Task: estimate the PET-OMat-S (machine-learned potential) result for BeCdSSe (P3m1).
Answer: G_VRH 21.83 GPa, Hill Young's modulus E_H 58.26 GPa, elastic modulus C11 81.69 GPa, elastic modulus C12 41.34 GPa, elastic modulus C13 38.01 GPa and elastic modulus C33 143.8 GPa

Task: estimate the GGA-PBEsol result for chalcopyrite magnesium germanium arsenide.
Answer: G_VRH 24.84 GPa, Hill Young's modulus E_H 65.09 GPa, elastic modulus C11 85.75 GPa, elastic modulus C12 43.82 GPa, elastic modulus C13 47.70 GPa and elastic modulus C33 67.43 GPa

Task: estimate the GGA-PBEsol result for Pb₂CdSnS₄ (lead cadmium tin sulfide) (R3m).
Answer: G_VRH 26.25 GPa, Hill Young's modulus E_H 69.48 GPa, elastic modulus C11 97.92 GPa, elastic modulus C12 49.64 GPa and elastic modulus C13 51.02 GPa

Q: What does GGA-PBEsol give for RbCa₂Cl₅ (rubidium calcium chloride) (Immm)?
A: The G_VRH is 13.56 GPa, the Hill Young's modulus E_H is 34.98 GPa, the ν_VRH is 0.290, the longitudinal sound speed in the polycrystalline material is 4.118 km/s and the polycrystalline transverse sound velocity is 2.239 km/s.